DFT results

| formula | symmetry | theory | result |
|---|---|---|---|
| Ba3AgAu3In2 | Cm | r²SCAN | average bond length from Au to its 4 closest atoms 3.013 Å; average bond length from Ag to its 4 closest atoms 2.955 Å |
| Eu2CuAu3Ge4 | C222 | GGA-PBEsol | average bond length from Au to its 4 closest atoms 2.586 Å |
| K2AgAuZrS4 | C222 | GGA-PBEsol | average bond length from Au to its 4 closest atoms 2.527 Å |
| AgCuAuI4 | C2 | r²SCAN | average bond length from Au to its 4 closest atoms 2.764 Å |